Relaxed structures from a DFT study of interstitial H near the interface of Al2O3 on Ge(001)

They can include metastable forms and reference structures, such as a clean host or a free molecule. Learned potentials proposed many of the starting structures, and made any amorphous part.

A periodic cell (Al52Ge96H5O90, net moment 1 μB), relaxed in r2SCAN:
243
Lattice="11.3521 0 0 0 11.3521 0 0.9681 0.4424 29.8057" pbc="T T T"
O 8.523 8.742 0.075
Ge 5.018 10.573 0.406
Ge 2.06 1.961 0.512
Ge 4.398 4.233 0.482
Ge 7.473 1.421 0.677
Ge 10.586 4.875 0.72
Ge 1.069 6.534 0.809
Ge 7.457 7.441 0.828
Ge 9.878 9.705 0.874
Ge 3.347 0.311 1.878
Ge 5.966 2.925 1.911
Ge 0.283 3.026 1.903
Ge 3.066 5.729 1.957
Ge 5.818 8.793 1.963
Ge 8.838 5.843 2.093
Ge 0.23 8.459 2.073
Ge 8.759 0.056 2.18
Ge 1.744 10.11 3.208
Ge 4.455 7.247 3.325
Ge 10.269 1.544 3.376
Ge 7.327 4.399 3.361
Ge 4.622 1.584 3.493
Ge 1.743 4.291 3.459
Ge 7.318 9.991 3.532
Ge 10.173 7.216 3.618
Ge 0.34 0.113 4.758
Ge 8.78 2.957 4.773
Ge 5.914 5.836 4.769
Ge 3.063 8.666 4.754
Ge 5.96 0.112 4.904
Ge 3.141 2.925 4.899
Ge 0.294 5.726 4.867
Ge 8.75 8.63 4.964
Ge 10.192 4.335 6.249
Ge 4.539 4.408 6.248
Ge 1.678 7.223 6.232
Ge 4.493 10.03 6.237
Ge 10.231 10.087 6.245
Ge 1.707 1.488 6.268
Ge 7.394 1.546 6.267
Ge 7.322 7.178 6.291
Ge 8.807 0.127 7.682
Ge 0.251 2.908 7.653
Ge 5.945 2.963 7.664
Ge 3.101 5.804 7.658
Ge 8.772 5.754 7.665
Ge 5.907 8.622 7.667
Ge 11.598 8.617 7.66
Ge 3.101 11.422 7.684
Ge 4.515 1.515 9.083
Ge 10.206 1.527 9.115
Ge 1.675 4.34 9.059
Ge 7.375 4.348 9.094
Ge 4.507 7.212 9.087
Ge 10.177 7.184 9.093
Ge 1.666 10.018 9.083
Ge 7.345 10.042 9.076
Ge 3.047 2.887 10.505
Ge 8.771 2.928 10.523
Ge 11.605 5.731 10.494
Ge 5.942 5.784 10.46
Ge 3.069 8.601 10.491
Ge 8.743 8.607 10.502
Ge 5.935 11.464 10.516
Ge 11.629 11.451 10.498
Ge 4.515 4.344 11.817
Ge 1.671 7.164 11.902
Ge 7.311 7.179 11.934
Ge 4.442 10.053 11.896
Ge 10.185 10.051 11.869
Ge 1.64 1.476 12.015
Ge 7.362 1.523 11.959
Ge 10.226 4.284 11.954
Ge 11.614 8.639 13.249
Ge 5.893 2.997 13.299
Ge 3.125 5.709 13.262
Ge 8.779 5.722 13.29
Ge 5.812 8.615 13.287
Ge 8.837 11.464 13.344
Ge 3.022 11.363 13.448
Ge 11.49 2.769 13.498
Ge 10.176 7.237 14.619
Ge 7.261 10.074 14.586
Ge 4.601 1.445 14.717
Ge 1.744 4.252 14.671
Ge 7.428 4.282 14.765
Ge 4.434 7.162 14.751
Ge 1.421 10.017 14.915
Ge 9.995 1.431 15.134
Ge 11.728 5.857 15.858
Ge 8.538 8.541 15.921
Ge 6.401 0.485 16
Ge 6.261 6.049 15.976
Ge 3.188 2.849 16.135
Ge 2.748 8.35 16.127
Ge 7.945 2.444 16.376
Ge 10.823 10.709 16.48
O 7.486 7.244 16.652
O 1.445 7.06 16.841
H 10.999 5.189 17.038
H 1.431 1.191 17.331
O 1.941 2.022 17.336
O 9.17 9.509 17.307
O 6.432 3.168 17.391
O 3.618 9.09 17.428
H 5.831 11.453 17.351
O 3.667 3.694 17.623
O 5.821 5.879 17.726
O 11.628 10.907 18.038
O 8.748 2.326 18.07
O 6.537 9.173 18.175
Al 5.295 4.269 18.413
Al 6.631 7.36 18.536
Al 1.016 6.78 18.608
Al 1.887 3.288 18.658
Al 4.818 9.199 18.651
O 1.765 5.156 18.852
Al 7.09 2.445 18.989
O 11.45 3.136 19.043
Al 8.364 9.387 18.976
O 5.805 1.325 19.235
O 1.31 8.333 19.247
O 10.776 6.228 19.354
O 8.18 7.595 19.362
Al 11.727 9.78 19.43
Al 9.901 2.264 19.553
O 5.108 7.721 19.574
O 6.652 3.988 19.744
O 10.073 9.181 19.815
O 4.414 4.821 19.854
O 4.486 10.422 19.892
O 7.738 10.684 20.028
Al 11.205 4.624 20.11
Al 6.049 11.325 20.21
O 2.543 3.093 20.283
Al 9.806 7.457 20.332
O 8.137 1.914 20.365
Al 2.769 4.998 20.394
O 10.296 0.728 20.56
O 9.783 3.77 20.731
O 1.39 10.745 20.68
O 3.011 6.631 21.139
Al 3.137 10.516 21.073
Al 5.666 4.452 21.155
O 1.092 5.04 21.319
Al 4.59 7.55 21.278
Al 8.569 0.334 21.355
Al 8.423 3.132 21.638
Al 11.649 0.48 21.665
O 5.693 6.154 21.706
O 11.186 7.439 21.725
O 8.801 6.993 21.813
Al 2.769 2.428 21.902
Al 1.429 6.696 21.944
O 3.488 0.687 22.01
O 3.551 9.045 22.002
O 6.296 11.539 21.987
O 4.61 3.324 22.089
O 6.271 8.534 22.109
O 1.003 1.929 22.337
Al 7.105 6.999 22.297
O 7.283 4.234 22.359
O 8.836 1.679 22.595
O 8.529 10.35 22.674
Al 4.943 0.627 23.065
Al 10.06 7.128 23.061
Al 6.788 9.888 23.119
O 11.298 10.912 23.157
O 2.611 3.279 23.524
O 1.716 6.781 23.614
Al 4.333 3.48 23.838
Al 3.873 9.098 23.764
O 5.14 10.402 23.87
O 7.431 6.46 23.961
Al 9.783 10.268 23.982
Al 0.927 2.715 24.07
Al 7.137 4.608 24.117
O 10.401 5.801 24.227
O 10.014 8.473 24.187
O 4.854 1.842 24.328
Al 8.885 1.85 24.309
O 10.315 2.911 24.443
O 4.461 7.622 24.375
O 5.333 4.8 24.541
O 7.392 2.781 24.585
O 2.607 10.038 24.646
Al 1.067 10.934 24.572
Al 12.146 5.948 24.73
O 7.159 9.133 24.841
O 9.039 11.577 25.008
O 1.338 1.252 25.07
O 0.893 4.263 25.19
Al 9.954 4.421 25.402
Al 4.914 6.369 25.441
Al 7.666 7.483 25.385
O 11.229 10.085 25.587
O 8.175 4.732 25.69
Al 10.734 8.271 25.951
Al 5.19 1.478 26.072
O 6.594 0.388 26.196
O 12.025 6.988 26.157
Al 7.319 3.258 26.344
Al 6.437 9.982 26.281
O 9.067 7.645 26.422
Al 3.258 10.154 26.375
O 3.738 0.586 26.472
O 6.354 6.901 26.472
O 2.778 3.107 26.665
O 3.779 5.893 26.715
Al 2.143 1.45 26.79
O 5.669 2.993 26.829
Al 8.406 11.685 26.751
O 8.526 2.158 26.921
Al 0.928 3.851 26.968
O 2.768 8.515 26.969
O 4.893 9.601 26.955
O 10.467 4.069 27.058
O 1.704 10.975 27.234
Al 2.152 6.842 27.277
O 7.931 9.963 27.334
Al 11.276 10.585 27.446
O 11.948 2.18 27.503
Al 3.482 4.361 27.615
O 9.995 11.754 27.593
O 10.728 8.92 27.664
Al 10.153 2.288 27.779
O 1.793 5.098 27.876
Al 8.998 8.669 27.962
Al 6.402 6.826 28.281
Al 3.889 8.615 28.443
O 6.234 5.189 28.87
O 8.009 7.45 28.897
H 5.552 10.534 28.855
O 2.623 1.36 28.971
O 2.555 7.333 28.979
Al 2.142 11.038 29.004
O 5.259 7.794 29.074
H 10.97 5.053 29.152
O 11.779 10.8 29.317
O 9.611 2.608 29.442
O 3.961 3.771 29.363
O 3.311 9.924 29.462
O 7.321 0.746 29.646

A periodic cell (Al52Ge96H5O90, charge -1), relaxed in r2SCAN:
243
Lattice="11.3521 0 0 0 11.3521 0 0.9681 0.4424 29.8057" pbc="T T T"
O 8.541 8.743 0.071
Ge 5.042 10.567 0.422
Ge 2.082 1.953 0.518
Ge 4.417 4.227 0.476
Ge 7.499 1.419 0.684
Ge 10.617 4.875 0.734
Ge 1.097 6.538 0.808
Ge 7.481 7.44 0.825
Ge 9.898 9.703 0.869
Ge 3.377 0.316 1.89
Ge 5.997 2.933 1.914
Ge 0.322 3.03 1.917
Ge 3.1 5.737 1.953
Ge 5.855 8.795 1.977
Ge 8.87 5.852 2.1
Ge 0.261 8.469 2.071
Ge 8.798 0.062 2.185
Ge 1.778 10.119 3.22
Ge 4.492 7.251 3.334
Ge 10.31 1.55 3.387
Ge 7.362 4.407 3.368
Ge 4.66 1.591 3.5
Ge 1.785 4.302 3.464
Ge 7.361 9.997 3.539
Ge 10.212 7.227 3.623
Ge 0.387 0.132 4.78
Ge 8.826 2.971 4.781
Ge 5.958 5.85 4.784
Ge 3.108 8.68 4.764
Ge 6.009 0.125 4.908
Ge 3.186 2.942 4.907
Ge 0.34 5.742 4.872
Ge 8.795 8.643 4.977
Ge 1.725 7.24 6.24
Ge 4.545 10.048 6.246
Ge 1.758 1.516 6.292
Ge 7.446 1.559 6.272
Ge 4.585 4.422 6.26
Ge 10.242 4.354 6.258
Ge 7.368 7.195 6.31
Ge 10.278 10.102 6.257
Ge 8.865 0.152 7.696
Ge 0.303 2.945 7.681
Ge 6.005 2.982 7.669
Ge 3.155 5.829 7.67
Ge 8.829 5.774 7.68
Ge 0.301 8.64 7.671
Ge 5.96 8.649 7.69
Ge 3.168 11.451 7.698
Ge 4.594 1.54 9.103
Ge 10.263 1.553 9.137
Ge 1.732 4.388 9.091
Ge 7.432 4.362 9.103
Ge 4.558 7.231 9.106
Ge 10.231 7.214 9.109
Ge 1.727 10.048 9.084
Ge 7.411 10.071 9.097
Ge 3.126 2.927 10.509
Ge 8.818 2.945 10.546
Ge 6.008 5.802 10.467
Ge 11.668 5.8 10.536
Ge 3.124 8.641 10.499
Ge 8.809 8.638 10.528
Ge 0.348 11.477 10.506
Ge 6.031 11.507 10.55
Ge 4.599 4.362 11.84
Ge 10.271 4.331 11.949
Ge 7.371 7.199 11.944
Ge 4.534 10.069 11.882
Ge 10.243 10.108 11.893
Ge 1.729 1.507 12.004
Ge 7.449 1.551 12.041
Ge 1.718 7.266 11.96
Ge 3.194 5.769 13.231
Ge 8.832 5.758 13.317
Ge 5.912 8.663 13.298
Ge 11.64 8.752 13.348
Ge 11.577 2.839 13.441
Ge 5.942 3 13.369
Ge 3.192 11.443 13.415
Ge 8.946 11.489 13.434
Ge 1.827 4.301 14.609
Ge 7.289 10.151 14.64
Ge 4.496 7.196 14.728
Ge 10.194 7.294 14.671
Ge 4.743 1.392 14.84
Ge 7.499 4.292 14.802
Ge 1.659 10.157 14.906
Ge 10.112 1.643 15.135
Ge 11.772 5.86 15.802
Ge 6.279 6.04 15.963
Ge 8.543 8.592 15.982
Ge 3.12 2.771 16.073
Ge 2.788 8.343 16.124
Ge 6.352 0.293 16.393
Ge 7.861 2.37 16.373
Ge 0.545 0.449 16.534
O 7.463 7.243 16.663
O 1.496 7.047 16.804
O 1.691 1.978 17.024
H 11.063 5.168 16.98
O 6.34 3.134 17.388
O 9.116 9.476 17.357
O 3.593 9.062 17.467
O 3.559 3.548 17.631
O 5.777 5.844 17.698
H 3.338 0.39 17.878
O 8.698 2.344 18.056
O 11.733 11.008 18.068
H 3.934 0.731 18.174
O 6.489 9.156 18.192
Al 5.234 4.226 18.374
Al 1.831 3.151 18.534
Al 6.62 7.336 18.506
Al 0.988 6.756 18.559
Al 4.795 9.156 18.678
O 1.68 5.089 18.801
Al 7.043 2.416 18.972
O 11.406 3.06 18.978
Al 8.362 9.364 18.96
O 5.778 1.268 19.233
O 1.272 8.318 19.179
O 10.751 6.206 19.321
O 8.148 7.57 19.377
Al 11.706 9.778 19.354
Al 9.858 2.224 19.511
O 5.085 7.658 19.565
O 6.615 3.957 19.734
O 4.363 4.769 19.818
O 10.073 9.162 19.82
O 4.484 10.354 19.944
Al 11.197 4.576 20.021
O 7.725 10.642 20.038
O 2.487 3.002 20.202
Al 6.042 11.267 20.206
O 8.102 1.877 20.343
Al 2.702 4.916 20.314
Al 9.788 7.434 20.31
O 10.267 0.696 20.54
O 9.761 3.74 20.674
O 1.368 10.689 20.681
Al 5.619 4.421 21.122
O 2.958 6.565 21.069
Al 3.104 10.46 21.078
Al 4.53 7.482 21.244
O 1.058 4.958 21.278
Al 8.558 11.661 21.333
Al 11.625 0.433 21.633
Al 8.401 3.115 21.591
O 5.649 6.114 21.705
O 11.173 7.379 21.713
Al 2.729 2.383 21.849
O 8.78 6.966 21.807
Al 1.4 6.609 21.911
O 3.455 0.642 22.005
O 4.574 3.284 22.049
O 3.512 8.973 22
O 6.275 11.505 21.987
O 6.253 8.503 22.109
O 0.973 1.885 22.313
O 7.266 4.204 22.344
Al 7.076 6.966 22.274
O 8.821 1.667 22.565
O 8.512 10.332 22.669
Al 4.914 0.591 23.049
Al 10.043 7.095 23.043
Al 6.77 9.864 23.098
O 11.277 10.881 23.143
O 2.583 3.241 23.483
O 1.726 6.697 23.577
Al 4.304 3.449 23.797
Al 3.862 9.054 23.75
O 7.402 6.43 23.949
O 5.116 10.368 23.862
Al 0.906 2.681 24.036
Al 9.766 10.241 23.962
Al 7.12 4.573 24.098
O 10.39 5.776 24.223
O 10.009 8.446 24.171
O 4.839 1.819 24.304
Al 8.874 1.824 24.274
O 10.303 2.882 24.427
O 4.445 7.59 24.39
O 5.312 4.759 24.52
Al 1.055 10.902 24.545
O 7.383 2.746 24.58
O 2.594 10.004 24.631
Al 12.14 5.913 24.712
O 7.15 9.112 24.832
O 1.328 1.222 25.044
O 9.036 11.559 24.994
O 0.884 4.228 25.173
Al 9.945 4.39 25.386
Al 4.916 6.329 25.432
Al 7.657 7.46 25.365
O 11.23 10.056 25.577
O 8.167 4.702 25.673
Al 10.732 8.246 25.932
Al 5.184 1.461 26.046
O 12.03 6.966 26.134
O 6.588 11.722 26.179
Al 7.314 3.23 26.334
Al 6.432 9.964 26.268
O 3.734 0.565 26.446
O 9.059 7.628 26.406
Al 3.254 10.131 26.355
O 6.356 6.871 26.464
O 2.777 3.082 26.648
Al 2.135 1.426 26.748
O 3.785 5.864 26.713
Al 8.405 11.668 26.734
O 5.662 2.971 26.817
O 8.514 2.136 26.935
Al 0.925 3.825 26.95
O 10.463 4.042 27.043
O 2.767 8.493 26.957
O 4.889 9.587 26.951
O 1.708 10.959 27.221
Al 2.157 6.818 27.264
O 7.927 9.949 27.323
Al 11.28 10.559 27.431
O 11.951 2.153 27.483
Al 3.482 4.331 27.605
O 10.728 8.893 27.65
O 9.998 11.73 27.573
Al 10.154 2.263 27.767
O 1.79 5.073 27.858
Al 8.997 8.655 27.944
Al 6.415 6.811 28.272
Al 3.898 8.601 28.425
O 6.263 5.174 28.867
O 8.02 7.445 28.895
H 5.568 10.523 28.874
O 2.627 1.35 28.986
O 2.567 7.31 28.967
Al 2.151 11.03 28.991
O 5.266 7.778 29.059
H 11.003 5.046 29.166
O 11.787 10.782 29.298
O 9.639 2.587 29.436
O 3.975 3.764 29.356
O 3.314 9.908 29.445
O 7.344 0.738 29.661

A periodic cell (Al52Ge96H5O90, charge +1), relaxed in r2SCAN:
243
Lattice="11.3521 0 0 0 11.3521 0 0.9681 0.4424 29.8057" pbc="T T T"
O 8.522 8.729 0.075
Ge 5.003 10.565 0.4
Ge 2.051 1.957 0.512
Ge 4.391 4.228 0.484
Ge 7.464 1.414 0.672
Ge 10.572 4.862 0.714
Ge 1.058 6.522 0.807
Ge 7.449 7.431 0.821
Ge 9.875 9.695 0.871
Ge 3.332 0.299 1.878
Ge 5.954 2.911 1.911
Ge 0.268 3.014 1.903
Ge 3.052 5.714 1.96
Ge 5.801 8.778 1.954
Ge 8.823 5.827 2.089
Ge 0.216 8.443 2.074
Ge 8.745 0.041 2.175
Ge 1.724 10.093 3.21
Ge 4.439 7.234 3.323
Ge 10.249 1.527 3.376
Ge 7.31 4.384 3.362
Ge 4.604 1.571 3.493
Ge 1.725 4.277 3.459
Ge 7.299 9.977 3.524
Ge 10.155 7.2 3.616
Ge 0.313 0.091 4.764
Ge 8.757 2.937 4.774
Ge 5.891 5.817 4.771
Ge 3.042 8.647 4.755
Ge 5.937 0.093 4.901
Ge 3.117 2.905 4.899
Ge 0.271 5.707 4.866
Ge 8.724 8.61 4.958
Ge 10.17 4.313 6.247
Ge 1.654 7.2 6.233
Ge 4.469 10.011 6.234
Ge 1.683 1.465 6.267
Ge 7.367 1.524 6.268
Ge 4.513 4.387 6.252
Ge 7.3 7.159 6.289
Ge 10.196 10.059 6.253
Ge 11.574 2.88 7.649
Ge 5.917 2.937 7.669
Ge 8.745 5.727 7.661
Ge 3.072 5.779 7.664
Ge 5.877 8.598 7.662
Ge 11.57 8.588 7.665
Ge 3.073 11.397 7.683
Ge 8.767 11.452 7.693
Ge 4.481 1.487 9.087
Ge 10.177 1.499 9.112
Ge 1.645 4.305 9.059
Ge 7.348 4.326 9.093
Ge 10.148 7.143 9.098
Ge 4.483 7.19 9.087
Ge 1.637 9.992 9.081
Ge 7.292 10.015 9.09
Ge 3.019 2.861 10.512
Ge 8.737 2.893 10.517
Ge 11.576 5.683 10.503
Ge 5.911 5.756 10.46
Ge 3.036 8.573 10.487
Ge 8.705 8.574 10.494
Ge 5.874 11.436 10.544
Ge 11.598 11.423 10.496
Ge 4.488 4.317 11.821
Ge 1.658 7.117 11.888
Ge 7.276 7.155 11.932
Ge 4.364 10.021 11.939
Ge 10.148 10.019 11.853
Ge 1.6 1.447 12.017
Ge 7.321 1.501 11.954
Ge 10.188 4.232 11.966
Ge 11.569 8.574 13.205
Ge 5.857 2.967 13.303
Ge 3.101 5.676 13.273
Ge 8.74 5.684 13.283
Ge 5.775 8.589 13.294
Ge 8.788 11.423 13.321
Ge 11.479 2.736 13.518
Ge 2.939 11.355 13.506
Ge 10.172 7.175 14.597
Ge 7.214 10.064 14.59
Ge 4.569 1.422 14.739
Ge 1.728 4.222 14.696
Ge 7.395 4.262 14.764
Ge 4.42 7.128 14.758
Ge 1.34 9.887 14.922
Ge 9.896 1.415 15.111
Ge 11.718 5.829 15.883
Ge 8.565 8.54 15.853
Ge 6.374 0.473 16.023
Ge 6.278 6.057 15.982
Ge 3.196 2.849 16.164
Ge 2.756 8.313 16.155
Ge 7.896 2.454 16.404
Ge 10.82 10.781 16.515
O 7.528 7.259 16.631
O 1.441 7.041 16.848
H 10.975 5.182 17.062
O 9.318 9.607 17.175
H 1.49 1.168 17.423
O 1.938 2.034 17.359
O 6.428 3.186 17.403
O 3.664 9.096 17.405
H 5.794 11.457 17.374
O 3.682 3.718 17.628
O 5.863 5.902 17.733
O 11.679 10.952 18.032
O 8.749 2.34 18.07
O 6.606 9.204 18.136
Al 5.307 4.299 18.428
Al 6.682 7.388 18.526
Al 1.038 6.792 18.624
Al 4.873 9.23 18.627
Al 1.89 3.311 18.678
O 1.786 5.172 18.857
Al 8.42 9.435 18.945
Al 7.102 2.47 19.013
O 11.455 3.163 19.054
O 5.826 1.34 19.231
O 1.347 8.362 19.213
O 8.248 7.642 19.308
O 10.8 6.25 19.36
Al 11.778 9.81 19.427
Al 9.911 2.289 19.572
O 5.17 7.76 19.559
O 6.662 4.016 19.744
O 10.115 9.216 19.763
O 4.428 4.849 19.861
O 4.522 10.439 19.875
O 7.776 10.712 20.006
Al 11.217 4.648 20.131
Al 6.081 11.345 20.211
O 2.558 3.116 20.292
Al 9.84 7.494 20.324
O 8.156 1.942 20.378
Al 2.785 5.021 20.406
O 10.316 0.747 20.56
O 1.422 10.771 20.671
O 9.798 3.793 20.75
O 3.029 6.67 21.122
Al 3.173 10.541 21.067
Al 5.684 4.474 21.166
O 1.111 5.074 21.326
Al 4.621 7.581 21.266
Al 8.585 0.352 21.369
Al 11.67 0.498 21.668
Al 8.447 3.148 21.666
O 5.715 6.181 21.696
O 11.207 7.48 21.715
O 8.82 7.024 21.79
Al 2.791 2.446 21.911
Al 1.452 6.732 21.946
O 3.523 0.708 21.999
O 3.58 9.069 21.992
O 6.334 11.562 21.98
O 4.625 3.346 22.093
O 6.297 8.555 22.098
O 1.026 1.944 22.338
Al 7.127 7.018 22.296
O 7.294 4.254 22.357
O 8.86 1.689 22.606
O 8.553 10.357 22.67
Al 4.975 0.646 23.061
Al 10.075 7.145 23.052
Al 6.813 9.895 23.128
O 11.321 10.921 23.153
O 2.628 3.295 23.531
O 1.732 6.806 23.614
Al 4.35 3.494 23.847
Al 3.894 9.116 23.76
O 5.164 10.419 23.857
O 7.459 6.475 23.953
Al 9.807 10.278 23.984
Al 0.943 2.728 24.077
Al 7.152 4.625 24.119
O 10.418 5.811 24.209
O 10.028 8.483 24.184
O 4.871 1.853 24.328
Al 8.902 1.861 24.325
O 10.331 2.924 24.444
O 4.48 7.638 24.368
O 5.349 4.819 24.54
O 7.406 2.798 24.576
O 2.626 10.049 24.644
Al 1.085 10.944 24.574
Al 0.808 5.962 24.724
O 7.17 9.139 24.841
O 9.051 11.581 25.006
O 1.351 1.263 25.072
O 0.904 4.278 25.192
Al 9.97 4.436 25.4
Al 4.918 6.384 25.442
Al 7.677 7.489 25.386
O 11.239 10.095 25.582
O 8.189 4.746 25.687
Al 10.744 8.278 25.949
Al 5.2 1.483 26.075
O 6.604 0.392 26.195
O 12.033 6.996 26.154
Al 7.331 3.269 26.338
Al 6.447 9.985 26.285
O 9.079 7.647 26.419
Al 3.268 10.16 26.378
O 3.747 0.593 26.475
O 6.361 6.908 26.47
O 2.785 3.115 26.67
O 3.782 5.903 26.713
Al 8.415 11.686 26.748
Al 2.152 1.458 26.798
O 5.684 2.999 26.826
O 8.543 2.163 26.896
Al 0.935 3.859 26.971
O 2.774 8.522 26.975
O 4.901 9.606 26.956
O 10.475 4.08 27.059
O 1.71 10.979 27.235
Al 2.154 6.85 27.279
O 7.94 9.965 27.334
Al 11.28 10.592 27.444
O 11.954 2.188 27.505
Al 3.485 4.371 27.619
O 10 11.76 27.596
O 10.734 8.928 27.661
Al 10.158 2.294 27.776
O 1.797 5.106 27.881
Al 9.005 8.667 27.961
Al 6.399 6.827 28.279
Al 3.888 8.618 28.452
H 5.545 10.533 28.844
O 6.22 5.19 28.871
O 8.009 7.445 28.89
O 2.624 1.359 28.968
O 2.55 7.339 28.984
Al 2.143 11.036 29.006
H 10.957 5.037 29.146
O 5.259 7.796 29.079
O 11.78 10.799 29.321
O 9.595 2.61 29.436
O 3.954 3.768 29.37
O 3.312 9.927 29.474
O 7.307 0.74 29.647
